First-principles data

[DFT (LDA)] CoFe, (010) film, about 12 Å thick ({110} on the underlying cubic axes), with Mn for the outermost Fe: near-Fermi-level density of states (DOS, window half-width ≈ 0.2 eV) = 1.210 states/eV per atom, spin polarization ratio near the Fermi energy = -35.24 %, largest local spin magnetic moment μ_spin = 3.024 μB
[DFT-PBE] Ta₂BP [R3̄m], (112̄0) surface, 10.0 Å thick: near-Fermi-level density of states (DOS, window half-width ≈ 0.2 eV) = 0.372 states/eV per atom
[DFT-PBE] hcp Cu [P6₃/mmc], (101̄1) surface, 7.9 Å thick: near-Fermi-level density of states (DOS, window half-width ≈ 0.2 eV) = 0.341 states/eV per atom
[WC] Ge [P6₃/mmc], (0001) surface, 7.4 Å thick: near-Fermi-level density of states (DOS, window half-width ≈ 0.2 eV) = 0.444 states/eV per atom
[DFT-PBEsol] Ti₂ZrHf₂N₅ [I4/mmm], (110) surface, 8.8 Å thick: near-Fermi-level density of states (DOS, window half-width ≈ 0.2 eV) = 0.454 states/eV per atom
[DFT-PBE] bcc Fe [Im3̄m], (111) surface, 9.0 Å thick: near-Fermi-level density of states (DOS, window half-width ≈ 0.2 eV) = 1.162 states/eV per atom, spin polarization ratio near the Fermi energy = 3.17 %, largest local spin magnetic moment μ_spin = 2.787 μB
[WC] SnAuCu, film with its surfaces parallel to the (001) planes, film thickness ~13 Å: near-Fermi-level density of states (DOS, window half-width ≈ 0.2 eV) = 0.339 states/eV per atom
[revPBE] InAu [P4/mmm], (110) surface, 10.7 Å thick: near-Fermi-level density of states (DOS, window half-width ≈ 0.2 eV) = 0.325 states/eV per atom
[DFT-PBE] hexagonal close-packed Lu: near-Fermi-level density of states (DOS, window half-width ≈ 0.2 eV) = 1.732 states/eV per atom, average Fermi velocity = 2.913 10⁵ m/s
[RPBE] AuBi2, (111) film, about 8 Å thick, with Sn for the outermost Bi (remark: doubtful): near-Fermi-level density of states (DOS, window half-width ≈ 0.2 eV) = 0.304 states/eV per atom
[DFT-PBE] Co, film with its surfaces parallel to the (111) planes, approximately 14 Å thick, with Ni on the outermost Co sites: near-Fermi-level density of states (DOS, window half-width ≈ 0.2 eV) = 1.247 states/eV per atom, spin polarization ratio near the Fermi energy = -74.94 %, largest local spin magnetic moment μ_spin = 1.706 μB
[PBE+D3(BJ)] CuSnO₂ [P4mm], ultrathin sheet, 2L (remark: doubtful): near-Fermi-level density of states (DOS, window half-width ≈ 0.2 eV) = 0.327 states/eV per atom
[DFT-PBEsol] TiSi [Cmmm], (100) surface, 3.6 Å thick: near-Fermi-level density of states (DOS, window half-width ≈ 0.2 eV) = 1.274 states/eV per atom
[DFT-PBE] ZrHfCN [P2₁/m], (010) surface, 8.1 Å thick: near-Fermi-level density of states (DOS, window half-width ≈ 0.2 eV) = 0.254 states/eV per atom
[DFT-PBE] Al₅NiCo [Cm], (010) surface, 5.6 Å thick: near-Fermi-level density of states (DOS, window half-width ≈ 0.2 eV) = 0.617 states/eV per atom
[DFT-PBE] TiSi₂, film with its surfaces parallel to the (001) planes, film thickness ~7 Å: near-Fermi-level density of states (DOS, window half-width ≈ 0.2 eV) = 0.459 states/eV per atom